First-principles data

| compound | case | functional | remark | top of the valence band relative to that in the wurtzite film after aligning at the anion sites [eV] | lowest unoccupied eigenvalue with the wurtzite film's set to zero (anion alignment) [eV] |
|---|---|---|---|---|---|
| layered hexagonal (held flat) AlN with Zn on 16.7% of the cation sites and Zr on 16.7% of the cation sites | clamped to the wurtzite phase's (0001) plane at +2% biaxial strain, one quasi-random Al32Zn8Zr8N48 cell | HSE06 on r²SCAN+rVV10 geometries | not checked against measurements | 0.71 | -0.52 |